Computed values

Crystal & Space group & Method & Direct exciton binding energy including phonon screening [eV] & Direct-exciton radius r$_{exc}$ including lattice polarization [angstrom] \\
\hline
S$_{3}$Sr$_{2}$Zn & Pnma, No. 62 & Pollmann-Büttner model on r2SCAN+rVV10, with the ions' screening & 0.0659 & 10.9 \\
Ruddlesden–Popper Ba$_{3}$O$_{7}$Sn$_{2}$ & - & Pollmann-Büttner model on r2SCAN+rVV10, with the ions' screening & 0.0525 & 9.3 \\